Computed values

According to r2SCAN+DMFT at 600 K with a fixed double counting, paramagnetic, with an assumed rate for phonons, FeCoSi (P-3m1, #164) (double counting: fixed, bands: r2scan, kelvin: 600) has an electrical resistivity at 600 K from dynamical mean-field theory of 178 μΩ·cm and a thermopower at 600 K from DMFT of -29.6 μV/K.